Simulation summary

Calculations on Se on P's site at the In core of the 30° Shockley partial in InP [F-43m] (Burgers vector 1/6⟨112⟩, line along ⟨110⟩, glide plane (111), core structure: glide set, with its core atoms paired along the line, one defect per 16.7 Å of line) with r²SCAN yield a nearest-neighbor distance of Se at the dislocation core, charge state +1 of 2.70 Å, a Löwdin charge on Se at the dislocation core in charge state +1 of -0.20 e, a distance of the lowest-energy site from the dislocation core centre, charge state +1 of 2.5 Å and an excess Voronoi volume of its most stable site in the clean dislocation core, for charge state +1 of 0.0 %. Calculations on Se substituting for Si at the interstitial-type Frank partial in Si [Fd-3m, no. 227] (Burgers vector 1/3⟨111⟩, line along ⟨110⟩, fault plane (111), core structure: 5/7 ring, with every atom fourfold, one defect per 15.4 Å of line) with r²SCAN yield a dNN(Se), bulk, q = +1 of 2.54 Å, a Löwdin atomic charge on Se in the bulk (q = +1) of 0.04 e and a Hirshfeld magnetic moment of Se in the bulk in charge state +1 of 0.05 Bohr magnetons.